Simulation summary

Within PBEsol, Hf2Au2In in P4_2/mnm is found to have a N(E) within ~0.4 eV of EF of 0.557 states/eV per atom, a Hill-averaged shear modulus GH of 63.73 GPa, a Young's modulus E in the Hill approximation of 167.2 GPa, an elastic stiffness constant C11 of 208.8 GPa, an elastic stiffness constant C12 of 107.9 GPa and an elastic stiffness constant C13 of 115.3 GPa. Within MS0, the (001) facet of BaPt4Si4 in I4/m (d_slab = 6.9 Å) (remark: doubtful: it includes the strain energy of another functional's geometry) is found to have a γ_surf of 1.20 J m-2. Within WC, the (001) surface of WRu2 in I41/amd (5.9 Å film) (remark: doubtful: it includes the strain energy of another functional's geometry) is found to have a γ_surf of 3.74 J m-2. NbRuNiAl in I-4m2 was studied in SCAN+rVV10, where its theoretical VBM–CBM gap equals 0.00 eV.